Cs<sub>2</sub>MgInBr<sub>6</sub> in Fm-3m was studied in r2SCAN+rVV10, where its plasma frequency along a equals 1.78 eV, its plasma frequency along b equals 1.78 eV, its plasma frequency along c equals 1.78 eV and its highest plasma frequency of any direction equals 1.78 eV. Zn<sub>5</sub>Al<sub>2</sub>S<sub>8</sub> in I-4m2 was studied in r2SCAN+rVV10, where its volume equals 19.8 Å³/atom. Within r2SCAN, Ti<sub>3</sub>InO in Cmcm is found to have a density of 6.13 g/cm³, an energy above competing phases of 26 meV/atom, a cohesive energy of 5.13 eV/atom and a states at Fermi level of 0.53 per eV per atom. Within r2SCAN+rVV10, InGa<sub>3</sub>Se<sub>4</sub> in P6<sub>3</sub>mc is found to have a shear modulus of 18 GPa and a Young's modulus of 46 GPa.